formula, space group, system, functional, remark, result
W3P2N, "R32, rhombohedral", -, r²SCAN, -, incompressibility 281 GPa
CeNiGa6, "P4/mmm, tetragonal", "neutral Ce vacancy, simulation box of 32 atoms", PBEsol, -, density of states within about 0.4 eV of the Fermi energy 0.963 states/eV per atom; maximum local spin moment 0.450 μ_B
BaSrMgPd, R3m, "(11-20) surface, 11.4 Å film", HSE06, -, calculated band-gap energy 0.00 eV
(1 0 0) Nb2W2Mo3 surface, "C2/m, monoclinic", film 14.9 angstroms in thickness, r²SCAN, -, density of states within about 0.2 eV of the Fermi energy 0.646 states/eV per atom
Pd4Au3Al, "I4/mmm, tetragonal", -, BEEF-vdW, doubtful: it includes the strain energy of another functional's geometry, formation enthalpy -0.33 eV per atom
VPd2Ag, P4/mmm, "(110) surface, 7.8 Å film", r²SCAN, doubtful, density of states within about 0.2 eV of the Fermi energy 0.826 states/eV per atom
ordered In1.5Ga1.5BAs4, "Pm, monoclinic", "Si-for-In substitution (site 1 of 3), site fraction 1/6", r2SCAN+D3(BJ)-ATM, doubtful, net magnetic moment of the simulation cell (spin only) 0.408 μ_B; maximum local spin moment 0.084 μ_B
BaAg2TiF8, "P2/m, monoclinic", "neutral F vacancy (1-fold site), simulation box of 36 atoms", r²SCAN, -, calculated widest DOS gap near the Fermi level E_F 1.862 eV; calculated gap between the highest occupied and lowest unoccupied levels 0.115 eV
(11-20) CaZnPH surface, "P63mc, hexagonal", film 6.0 angstroms in thickness, BLYP, -, E_vac − E_VBM 3.90 eV
La3In2Ga2, C2/m, "(010) surface, 6.2 Å film", HSE12, -, density of states within about 0.2 eV of the Fermi energy 0.500 states/eV per atom
Cu9Zn2Ge, "P4/mmm, tetragonal", "neutral Zn-on-Ge antisite, simulation box of 48 atoms", PBEsol, -, density of states within about 0.4 eV of the Fermi energy 0.305 states/eV per atom
ZrGa2Al3, -, "(001)-oriented slab, ~12 Å thick, indexed on the ordered crystal's axes, outermost Al replaced by In", HSE06, -, electron work function 3.92 eV
Pt13Ag3, "P-6m2, hexagonal", "neutral Pt vacancy (next to 2 Ag and 10 Pt), simulation box of 48 atoms", HSE06, -, density of states within about 0.4 eV of the Fermi energy 0.727 states/eV per atom
ordered LuAl0.25Ga0.75C, "Cm, monoclinic", -, PET-MAD-S 1.6 (machine-learned potential), -, atomic volume 14.9 A^3/atom
AgSn4, "C2/m, monoclinic", "neutral Sn vacancy, 30-atom host supercell, Sn-rich regime", PET-MAD-S 1.6 (machine-learned potential), -, formation enthalpy 0.14 eV
ScBiSb2Se6, "Cm, monoclinic", "2D sheet, 1 ML", HSE06+D3, doubtful, EA 4.33 eV